Computed values

Compound	Case	Method	Remark	Site volume of the Ni solute from Voronoi tessellation [Å3]
Ni substituted for Ru at the metastable coincidence heterointerface between (110)-oriented RuAl and O-terminated (0001)-oriented α-quartz SiO2	most stable solute position, Γ = 1/1.26 atoms/nm², 10:6 interface supercell, twisted by 0°, SiO2 lattice strained 1.1% and -1%	DFT (r2SCAN)	an idealized interface, with no sites tried inside the SiO2; the partner has distorted; the clean interface may be only metastable; the host has moments that may be an artifact; the interface was relaxed in a higher electronic state	16.3